Simulation summary

According to r2SCAN+rVV10, C20H10F8N2 (P21) has a mean Bader basin volume (C) of 9.0 Å³, a mean Bader basin volume (H) of 5.6 Å³, a mean Bader basin volume (N) of 14.9 Å³ and a mean Bader basin volume (F) of 15.1 Å³.
According to r²SCAN, Li5TlO4 (P42/nmc, #137) has a mean Bader basin volume (Li) of 2.9 Å³, a mean Bader basin volume (Tl) of 19.7 Å³ and a mean Bader basin volume (O) of 17.0 Å³.
According to r²SCAN, AgAlSe2 (P3m1, #156) has a mean Bader basin volume (Ag) of 22.9 Å³, a mean Bader basin volume (Al) of 5.6 Å³ and a mean Bader basin volume (Se) of 28.6 Å³.
According to r²SCAN, Sc10Ga3Sb3 (P-62m) has a mean Bader basin volume (Sc) of 14.3 Å³, a mean Bader basin volume (Ga) of 32.6 Å³ and a mean Bader basin volume (Sb) of 36.3 Å³.
According to r²SCAN, AgZn14Al (Amm2, #38) has a mean Bader basin volume (Ag) of 19.3 Å³, a mean Bader basin volume (Zn) of 14.7 Å³ and a mean Bader basin volume (Al) of 11.3 Å³.
According to r²SCAN, Ca2Au3ZnGe4 (P-4m2, #115) has a mean Bader basin volume (Ca) of 14.2 Å³, a mean Bader basin volume (Au) of 25.8 Å³, a mean Bader basin volume (Zn) of 15.3 Å³ and a mean Bader basin volume (Ge) of 19.8 Å³.
At the r²SCAN level, Cs2KNp3O12 (R-3m, #166) shows a mean Bader basin volume (Cs) of 37.4 Å³, a mean Bader basin volume (K) of 19.7 Å³, a mean Bader basin volume (Np) of 13.4 Å³ and a mean Bader basin volume (O) of 16.9 Å³.
At the r²SCAN level, Ag2Ga3Al4 (C2/m, #12) shows a mean Bader basin volume (Ag) of 19.5 Å³, a mean Bader basin volume (Ga) of 18.2 Å³ and a mean Bader basin volume (Al) of 14.0 Å³.
At the r²SCAN level, monoclinic InNbO4 shows a mean Bader basin volume (In) of 11.5 Å³, a mean Bader basin volume (Nb) of 9.1 Å³ and a mean Bader basin volume (O) of 13.0 Å³.
According to r²SCAN, Ir2(SO4)3 (R-3) has a mean Bader basin volume (Ir) of 13.6 Å³, a mean Bader basin volume (S) of 3.5 Å³ and a mean Bader basin volume (O) of 14.0 Å³.
At the r²SCAN level, Rb2Li3AlO4 (Ibam, #72) shows a mean Bader basin volume (Rb) of 23.4 Å³, a mean Bader basin volume (Li) of 2.9 Å³, a mean Bader basin volume (Al) of 3.5 Å³ and a mean Bader basin volume (O) of 18.3 Å³.
At the r²SCAN level, Ta4Ir5In (Pmmm, #47) shows a mean Bader basin volume (Ta) of 12.7 Å³, a mean Bader basin volume (Ir) of 19.1 Å³ and a mean Bader basin volume (In) of 14.4 Å³.
At the r²SCAN level, Hf4Pd7Ga6 (Im-3m) shows a mean Bader basin volume (Hf) of 14.2 Å³, a mean Bader basin volume (Pd) of 18.6 Å³ and a mean Bader basin volume (Ga) of 15.2 Å³.
At the r2SCAN+rVV10 level, C13H18N4O3 (C2/c, #15) shows a mean Bader basin volume (C) of 9.4 Å³, a mean Bader basin volume (H) of 4.9 Å³, a mean Bader basin volume (O) of 18.7 Å³ and a mean Bader basin volume (N) of 14.7 Å³.
According to r²SCAN, Ca2Pt4Ga3Sn (P-4m2, #115) has a mean Bader basin volume (Ca) of 13.7 Å³, a mean Bader basin volume (Pt) of 25.6 Å³, a mean Bader basin volume (Ga) of 14.9 Å³ and a mean Bader basin volume (Sn) of 19.3 Å³.
At the r²SCAN level, Ba3PdCu (P21/m, #11) shows a mean Bader basin volume (Ba) of 36.4 Å³, a mean Bader basin volume (Pd) of 43.4 Å³ and a mean Bader basin volume (Cu) of 29.7 Å³.
According to r²SCAN, Cr3NbS8 (R-3m, #166) has a mean Bader basin volume (Cr) of 9.3 Å³, a mean Bader basin volume (Nb) of 11.6 Å³ and a mean Bader basin volume (S) of 23.4 Å³.
At the r²SCAN level, PtAu2Al6 (Immm) shows a mean Bader basin volume (Pt) of 39.5 Å³, a mean Bader basin volume (Au) of 37.5 Å³ and a mean Bader basin volume (Al) of 7.6 Å³.
According to r2SCAN+U, Ba4YMn3O12 (R-3m, #166) has a mean Bader basin volume (Ba) of 22.6 Å³, a mean Bader basin volume (Y) of 11.6 Å³, a mean Bader basin volume (Mn) of 6.5 Å³ and a mean Bader basin volume (O) of 13.0 Å³.
According to r2SCAN+rVV10, Cs3Sn4Cl12 (Im-3m, #229) has a mean Bader basin volume (Cs) of 39.6 Å³, a mean Bader basin volume (Sn) of 19.5 Å³ and a mean Bader basin volume (Cl) of 33.2 Å³.
At the r²SCAN level, Lu5Rh4Ge10 (P4/mbm, #127) shows a mean Bader basin volume (Lu) of 15.0 Å³, a mean Bader basin volume (Rh) of 19.8 Å³ and a mean Bader basin volume (Ge) of 19.5 Å³.
According to r2SCAN+rVV10, YSc2Te (Cmcm, #63) has a mean Bader basin volume (Y) of 21.6 Å³, a mean Bader basin volume (Sc) of 21.3 Å³ and a mean Bader basin volume (Te) of 37.2 Å³.
According to r²SCAN, K2AuH3 (C2/c, #15) has a mean Bader basin volume (K) of 23.5 Å³, a mean Bader basin volume (Au) of 33.1 Å³ and a mean Bader basin volume (H) of 13.2 Å³.
According to r²SCAN, SrRu4As12 (Im-3, #204) has a mean Bader basin volume (Sr) of 17.6 Å³, a mean Bader basin volume (Ru) of 16.9 Å³ and a mean Bader basin volume (As) of 19.0 Å³.